* CaHgSn (No. 194): HSE06 bandgap calculated with spin–orbit coupling (SOC) 0.00 eV
* ZrTa2B6 (P6/mmm): r²SCAN bandgap calculated with spin–orbit coupling (SOC) 0.00 eV
* ordered HfGa0.5Al0.5 (No. 38): r²SCAN bandgap calculated with spin–orbit coupling (SOC) 0.00 eV
* Sc2IrGa5 (No. 139): r²SCAN bandgap calculated with spin–orbit coupling (SOC) 0.00 eV
* Mg3CrHf2N6 (C2/m): r²SCAN bandgap calculated with spin–orbit coupling (SOC) 0.00 eV
* Pd3AuAs8 (No. 148): r²SCAN bandgap calculated with spin–orbit coupling (SOC) 0.00 eV
* Tl3AgU2Se6 (C2/m): r2SCAN+rVV10 bandgap calculated with spin–orbit coupling (SOC) 0.00 eV
* VCr5Ir6 (Immm): r²SCAN bandgap calculated with spin–orbit coupling (SOC) 0.00 eV